Calculated properties

We ran r²SCAN on W3Ge (P4/mmm) and found that its density ρ is 16.69 g/cm³, its energy relative to competing phases is 60 meV per atom, its E_coh is 6.89 eV atom⁻¹ and its density of states at the Fermi level is 0.36 per eV per atom.
We ran GGA-PBEsol on B₃₀Cd₃CsMg₆Ti₁₁Zn (P31m, trigonal) and found that its density ρ is 4.12 g/cm³, its energy relative to competing phases is 59 meV per atom and its density of states at the Fermi level is 0.19 per eV per atom.
When B₆Bi₃Hf₁₂HgPb₄Tl₂ (P-6m2, hexagonal) is calculated with r2SCAN+rVV10, the density ρ is 12.32 g/cm³, the energy relative to competing phases is 12 meV per atom, the E_coh is 5.63 eV atom⁻¹ and the density of states at the Fermi level is 0.33 per eV per atom.
We ran r²SCAN on C₃ScTa₂ (Immm, orthorhombic) and found that its density ρ is 10.77 g/cm³, its energy relative to competing phases is -10 meV per atom, its E_coh is 7.96 eV atom⁻¹ and its density of states at the Fermi level is 0.23 per eV per atom.
When Hf₁₅O₃₂Pd (P1, triclinic) is calculated with r²SCAN, the density ρ is 9.90 g/cm³, the energy relative to competing phases is 20 meV per atom and the E_coh is 7.54 eV atom⁻¹.
When C₃Ta₂Zr (C2/m, monoclinic) is calculated with GGA-PBEsol, the density ρ is 11.82 g/cm³, the energy relative to competing phases is -1 meV per atom and the density of states at the Fermi level is 0.27 per eV per atom.
When Au₂CaHfO₄ (P2/m, monoclinic) is calculated with r²SCAN, the density ρ is 9.18 g/cm³, the energy relative to competing phases is 111 meV per atom and the E_coh is 5.58 eV atom⁻¹.
We ran r²SCAN on Ag7AuSi2O8 (P1) and found that its density ρ is 7.16 g/cm³, its energy relative to competing phases is 22 meV per atom and its E_coh is 4.16 eV atom⁻¹.
We ran r²SCAN on O₃SnZr (R-3, rhombohedral) and found that its density ρ is 4.70 g/cm³, its energy relative to competing phases is 136 meV per atom and its E_coh is 6.16 eV atom⁻¹.
We ran r²SCAN on Br₄Li₂Sr (P4₁22, tetragonal) and found that its density ρ is 3.43 g/cm³, its energy relative to competing phases is 35 meV per atom and its E_coh is 3.47 eV atom⁻¹.
When Au₃N₄Nb₈ (R3m, rhombohedral) is calculated with r²SCAN, the density ρ is 10.56 g/cm³, the energy relative to competing phases is 118 meV per atom, the E_coh is 6.12 eV atom⁻¹ and the density of states at the Fermi level is 0.42 per eV per atom.
When O₃Rb₂Ti (Cmce, orthorhombic) is calculated with r²SCAN, the density ρ is 3.71 g/cm³, the energy relative to competing phases is 6 meV per atom and the E_coh is 5.07 eV atom⁻¹.
We ran r²SCAN on Be₄K₃Na₃P₆Zn₂ (C2/m, monoclinic) and found that its density ρ is 2.50 g/cm³, its energy relative to competing phases is 19 meV per atom and its E_coh is 3.04 eV atom⁻¹.
We ran r2SCAN+rVV10 on Cs2InRhTe2Se2 (P-3m1) and found that its density ρ is 6.15 g/cm³, its energy relative to competing phases is 90 meV per atom and its E_coh is 3.42 eV atom⁻¹.
When AsS₄Sc₄ (R-3m, rhombohedral) is calculated with r2SCAN+rVV10, the density ρ is 3.47 g/cm³, the E_coh is 5.61 eV atom⁻¹ and the density of states at the Fermi level is 0.171 per eV per atom.
When HgZn6BeTe8 (P-42m) is calculated with r2SCAN+rVV10, the density ρ is 6.00 g/cm³, the energy relative to competing phases is 8 meV per atom and the E_coh is 2.64 eV atom⁻¹.